formula, symmetry, system, theory, remark, result
the gas-phase dissociative electron attachment e⁻ + Si(OH)(OMe)2 → Si(OMe)2 + OH⁻, -, -, ωB97M-V//ωB97X-D3(BJ), not checked against measurements, thermochemical threshold at 0 K 1.49 eV
gas-phase dissociation Br2⁻ → Br⁻ + Br, -, parent molecule: bromine, ωB97M-V//ωB97X-D3(BJ), not checked against measurements, ΔE_diss(0 K) 1.17 eV
diamond cubic Si, Fd-3m, "Se on Si's site next to interstitial H, charge +1, atom: Se with 4 Si at 2.44 to 3.15 Å, part of the defect", r2SCAN ΔSCF, "such values missed their lab check, which had only other elements; one k-point can split like atoms by about 0.3 eV; less sure, as charge may have moved towards the hole", Se 3d core-level shift with respect to Se_Si in the 0 charge state 0.53 eV; final-state component of the Se 3d CLS (vs. Se_Si with q = 0) 0.24 eV
ZnEt2 adsorbed on bare RuAl(110), -, "coverage 1.00 per nm², intact", vdW-DF2, "the same calculation in r2SCAN+rVV10 missed its lab check; at best metastable, as a reacted form is lower in r2SCAN+rVV10", adsorption energy (negative if bound) -0.69 eV
cubic BAs, F-43m, "Mo on B's site, charge +1, 2 unpaired electrons", PBEsol (partly with r2SCAN force constants) + T-matrix, "not checked against measurements; leaves out scattering by the defect's spin or reorientation; from a small supercell, whose images affect the defect strongly", resonance frequency for phonon scattering 2.3 THz
H-passivated Si(001)-(2×1), -, "reaction H* + H* → H2(g) (recombinative desorption) at neighbouring atoms of two dimers in one row (Ge-H and Ge-H), surface supercell of 2.36 nm²", r2SCAN+rVV10, -, zero-point correction to the activation barrier -0.08 eV; zero-point vibrational energy (ZPVE) correction to the reaction energy for forming the separated products -0.14 eV
Ag, Fm-3m, "free-standing 3.08 nm thick (111) film, 13 atomic layers, 300 K, current along [1-21]", r2SCAN, not checked against measurements, Sharvin conductance per unit width with E_F shifted by -0.2 eV 32.9 G₀/nm; Sharvin conductance per unit width with E_F shifted by -0.1 eV 33.0 G₀/nm; Sharvin conductance per unit width with E_F shifted by +0.1 eV 33.7 G₀/nm; Sharvin conductance per unit width with E_F shifted by +0.2 eV 33.9 G₀/nm
cyclo[CCHCHCHCH] adsorbed on Ni/Si-terminated NiSi(010) (axes b < a < c), -, -, rev-vdW-DF2, -, "shortest interfacial C–Si bond, adsorbate C to surface Si 1.91 Å; shortest interfacial C–Ni bond, adsorbate C to surface Ni 2.26 Å; longest intra-adsorbate C-C bond length 1.50 Å; d(C–H) in the adsorbate 1.09 Å"
"zinc-blende ZnS(110), with one H2S for each top Zn, a third of them split into SH and H", -, "Si atom (in C3H9Si; bonded to 3 C, and to S of the surface) of the adsorbed product of the step S-H* + SiMe3(NMe2) → S-SiMe3* + HNMe2, θ = 0.82 nm⁻²", HSE06 ΔSCF on r2SCAN+rVV10 geometries, "its lab check passed, but had no case like this; the surface is metastable, as it has a lower form; the product may have lower forms", "Si 2p3/2 BE (vs. E_vac of the adsorbate-free surface, one-point calibration to experiment) 105.94 eV"
bixbyite In2O3(111) ALD starting surface with 3.4 bridging hydroxyls (OH) per nm², -, "reaction OH* + MeSO3H → O3SMe* + H2O (surface group's replacement), surface supercell of 1.78 nm²", r2SCAN+rVV10, the saddle covers only a later part of the step, net Bader charge of the reacting H atom at the saddle point 0.66 e
orthorhombic Y2AlGe3, Pnma, "relaxed using the r2SCAN functional, b the shortest axis and c the longest", r2SCAN + SOC + Boltzmann transport with a constant mean free path, the same calculation in r2SCAN missed its lab check; a component's sign depends on the scattering that is assumed; so anisotropic that a polycrystal's value can lie far from the mean, "ordinary Hall effect (OHE) coefficient in a weak a-axis magnetic field at 295 K (negative for electrons) -6.10 ×10⁻¹⁰ m³/C; weak-field ordinary Hall coefficient at 295 K with the magnetic field along the b axis -1.17 ×10⁻¹⁰ m³/C; normal Hall coefficient at 295 K in a weak magnetic field parallel to c (negative for n-type conduction) 6.42 ×10⁻¹⁰ m³/C; ordinary R_H at 295 K (low-field limit, directional average, negative if electron-like) -0.284 ×10⁻¹⁰ m³/C"
the gas-phase dissociation Ge(OMe)3 → Ge(OMe)2 + OCH3, -, -, CCSD(T)//ωB97X-D3(BJ), not checked against measurements, "bond strength (BDE, 0 K) 1.55 eV"
"near-interface V_N, Si3N4 on the polar faces of Al0.25Ga0.75N", -, "depth 2.3 Å in a-Si3N4 from interface 2 with the N face (000-1) of Al0.25Ga0.75N, site with 3 Si neighbours, E_F = E_V(Al0.25Ga0.75N), referenced to isolated N2 molecules", HISS, one site in one model; the defect moves or rebonds away from this site; a lower state of another sort isn't counted; not converged with the cell's size; not checked against measurements, E_form(q = +2) -2.71 eV
dissociation of adsorbed CH2OH into adsorbed HCHO and H on Mo(110), -, -, r2SCAN+rVV10//rev-vdW-DF2, the same calculation in rev-vdW-DF2 missed its lab check, energy barrier for the surface reaction from the adsorbed initial state 0.70 eV
the gas-phase oxidative addition IrCl(CO)2 + SiH2Cl2 → IrH(SiHCl2)Cl(CO)2, -, -, collision theory for hard spheres 5 Å across, "not checked against measurements; no saddle was found, and the real rate may be far lower; may be far slower at low pressure; a second search found a slower path, over a saddle", common logarithm of an upper bound on the second-order rate coefficient in cm³ molecule⁻¹ s⁻¹ at 100 °C in the infinite-pressure limit -9.6; common logarithm of an upper bound on the second-order rate coefficient in cm³ molecule⁻¹ s⁻¹ at 200 °C in the infinite-pressure limit -9.5; common logarithm of an upper bound on the second-order rate coefficient in cm³ molecule⁻¹ s⁻¹ at 300 °C in the infinite-pressure limit -9.5; common logarithm of an upper bound on the second-order rate coefficient in cm³ molecule⁻¹ s⁻¹ at 400 °C in the infinite-pressure limit -9.5
first intermediate in the aqueous cleavage of the Ti-N bond of Ti(OH)3-NHTi(OH)3 (a cluster model of the oxidised surface of a nitride of Ti) by H2SO4, -, "3 further explicit waters, etchant at 1 mol/L, its parts already together, a path on which the metal first binds the new group; at this point: with the bond whole and a new group other than water on the metal", ωB97M-V/SMD//B3LYP-D4, -, Wiberg bond order (WBO) of the titanium–nitrogen bond to the leaving group 0.51; central Ti atomic charge (IAO) 1.46 e; charge of the departing N atom in the intrinsic atomic orbital basis -0.91 e
amorphous InGaZnO_x (In/Ga/Zn molar ratio 3/1/1), -, "Zn atom (bonded to 4 O; 2.84 Å from the defect) at interstitial H (charge +1; as a hydroxyl; nearest metals In at 2.5 Å, Zn at 2.6 Å, In at 2.8 Å, In at 2.8 Å and Zn at 2.8 Å)", r2SCAN, such values missed their lab check; a learned potential made the glass; includes a lasting rearrangement of the glass, C_Q(⁶⁷Zn) 23.3 MHz; quadrupole asymmetry parameter η 0.09
gaseous BCl2(OtBu), -, name: (tert-butoxy)dichloroborane, binary-encounter-Bethe (BEB) theory on Hartree-Fock orbitals with an ωB97M-V threshold, not checked against measurements, total electron-impact ionization cross section at 100 eV 18.3 Å²; total electron-impact ionization cross section at 200 eV 14.7 Å²; total electron-impact ionization cross section at 500 eV 8.65 Å²; total electron-impact ionization cross section at 1000 eV 5.25 Å²
amorphous SiO2 surface with 4.1 OH groups per nm², -, "band of the C-H stretch of CH3 bonded to N (2 modes per cell) at the reacting site before the step O-H* + O-SiMe2(NMe2)* → (O)2SiMe2* + HNMe2 (earlier: SiMe2(NMe2)2 binds at O-H and loses NMe2 as HNMe2), simulation cell of 1.5 nm²", rev-vdW-DF2, "one small patch, and a learned potential made the glass", average length of the stretching bonds 1.104 Å
Ge in place of one Al atom in the top plane of the Al/Ir-terminated IrAl(110) surface, -, -, rev-vdW-DF2, -, vertical offset of Ge above the highest atoms of the clean substrate 0.26 Å; deviation of the germanium atom from the regular lattice position 0.26 Å; shortest d(Ge–Ir) 2.60 Å; shortest d(Ge–Al) 3.08 Å; Ge Bader charge 0.38 e; maximum host-atom displacement 0.07 Å
InGaZnO4 with an amorphous structure, -, "O atom (bonded to 2 In and 1 Zn; 3.81 Å from the defect) at interstitial H (charge +1; as a hydroxyl; nearest metals Ga at 2.4 Å, In at 2.5 Å, In at 2.7 Å, In at 2.9 Å and In at 3.0 Å)", HSE06 on r2SCAN geometries, such values missed their lab check; a learned potential made the glass, ¹⁷O quadrupole coupling C_Q (eQV_zz/h) 5.33 MHz
OH-terminated amorphous HfO2 (6.7 OH nm⁻²), -, "reaction OH* + EtOH → OEt* + H2O (EtOH = ethanol), supercell area of 1.19 nm²", ωB97M-V//r2SCAN+rVV10, r2SCAN+rVV10 missed its lab check on barriers; one patch of a glass that a learned potential made, E_a from the adsorbed state 0.67 eV; energy of the transition state with respect to the separated reactants -0.53 eV
Ga2O3 with an amorphous structure, -, "O atom (bonded to 3 Ga; 2.98 Å from the defect) at an O vacancy (charge 0; the missing O was bonded to 4 Ga; nearest metals Ga at 1.5 Å, Ga at 1.8 Å, Ga at 2.3 Å, Ga at 2.3 Å and Ga at 3.4 Å)", r2SCAN, not checked against measurements; a learned potential made the glass; with the core hole its sign may differ, "initial-state O 1s core-level shift (CLS) from the mean O binding energy in the defect-free film -0.16 eV; O 1s binding energy shift without final-state effects, relative to the same atom in the absence of the defect -0.58 eV"
gas-phase dissociative electron attachment e⁻ + GaH2(NMe2) → GaH2⁻ + NMe2, -, -, CCSD(T)//ωB97X-D3(BJ), not checked against measurements, thermochemical threshold at 0 K 2.38 eV